* interstitial O near the interface of Al2O3 on cation-terminated In0.5Ga0.5As(001), 0.7 Å into the In0.5Ga0.5As from interface 2, the lower cation-terminated (001) face of In0.5Ga0.5As against Al2O3, bonded to 1 Al + 1 Ga + 1 In at charge 0, bonded to 1 Al + 1 Ga at charge -2: DFT (r2SCAN) (remark: one site in one model; shallow levels aren't counted; the defect moves or rebonds away from this site) stable charge from the valence band maximum to the conduction band minimum of In0.5Ga0.5As 0.00 e